Calculated properties

ωB97M(2)//PBE0-D3(BJ) run on gas-phase reaction Ru(CO)4(NCMe) → Ru(CO)4 + MeCN, NCMe: acetonitrile (remark: this method missed its lab check) finished: bond dissociation enthalpy at 298 K = 89.4 kJ/mol
r²SCAN on PBEsol geometries run on WSi2 (I4/mmm), randomly placed W vacancies, 3.2 per 100 lattice sites, or 10% of the W sites finished: density of states at the Fermi level = 0.090 states/(eV atom)
r²SCAN+SOC run on Zr2Cu (C2/m), relaxed using the r2SCAN functional, b the shortest axis and a the longest finished: product ρλ of resistivity and mean free path (constant mean free path, from the conductivity's mean over directions) = 15.7 ×10⁻¹⁶ Ω m²
ωB97M-V//PBE0-D3(BJ) run on gas-phase reaction SiCl3(OiPr) → SiCl3(OH) + propene (remark: not checked against measurements) finished: activation enthalpy at 298 K (one step) = 219.9 kJ/mol, Gibbs energy of activation at 298 K and 1 bar (one step) = 217 kJ/mol, Gibbs energy of activation at 500 K and 1 bar (one step) = 214 kJ/mol, Gibbs energy of activation at 700 K and 1 bar (one step) = 212 kJ/mol